Computed values

According to RPBE//rev-vdW-DF2, (CH3)3CNH2* dissociation into CH3C(CH2)(CH3)NH2* + H* on the Mo(110) surface at an acac coverage of 2.3 nm⁻² (1.75 nm² cell, acac: acetylacetonate) (remark: the layer has a lower arrangement that the search missed; the clean surface's cell may differ in width) has an energy of the transition state less that on the clean surface, both relative to the gas of 1.26 eV.
At the rev-vdW-DF2//r²SCAN+rVV10 level, pyridine adsorbed on hydroxylated α-Al2O3(1-102), with 4.1 terminal OH and 4.1 bridging OH per nm² (associative (non-dissociative) adsorption at 0.82 nm⁻²) (remark: not checked against measurements) shows an adsorption energy (negative if bound) of -1.44 eV.
According to LDA on r²SCAN+rVV10 geometries, a t-Hf0.5Zr0.5O2 (100) slab in vacuum (P42/nmc, 8 cation layers) (Miller indices referred to a 3.6 × 3.6 × 5.2 Å cell, alternating Hf and Zr planes, clean surface) (remark: not checked against measurements; it may have no barrier to the lower form; only metastable) has a surface energy (mean of both faces) of 1.8 J/m2 and an energy relative to the bulk monoclinic (P21/c) phase of 614.6 meV per cation.
At the optB88-vdW//rev-vdW-DF2 level, SiHI* → SiI* + H* on Si-terminated HfSi(210) (b < c < a) (remark: not checked against measurements) shows a reaction energy (each species adsorbed separately) of 0.24 eV.